With LDA, we obtain for CdSn2O3 in C2/m, no. 12 a calculated bandgap energy of 1.02 eV.
With PBEsol, we obtain for Mg2CdO3 in P-3m1, no. 164 a calculated bandgap energy of 2.02 eV.
Calculations on Sb4Te2Se in R-3m, no. 166 (lattice parameters set to Bi4Te2Se values) with PBEsol (remark: doubtful: the gap is so narrow that the bands may be crossed or inverted) yield a calculated bandgap energy of 0.08 eV.
Calculations on Sn2CO2 in I-4m2, no. 119 with PBE0 yield a calculated bandgap energy of 1.91 eV.
With PBE, we obtain for rock-salt KBr a calculated bandgap energy of 4.36 eV. Measurements on KBr (Fm-3m) find a band gap of 7.4 eV.
Calculations on CuSb4AlTe8 in C2/m, no. 12 (under uniaxial strain of +1% in the [010] direction) with LDA yield a calculated bandgap energy of 0.00 eV.
Calculations on InGa2AlO6 in Cm, no. 8 (uniaxial [010] strain of +3%, laterally clamped) with LDA yield a calculated bandgap energy of 1.97 eV.
Calculations on rhombohedral In2O3 (under +1.5% shear between [1-100] and [0001]) with HSE06@PBE yield a calculated bandgap energy of 2.68 eV. When unstrained In2O3 (corundum type, R-3c) is measured, the band gap is 3.0 eV (approximate).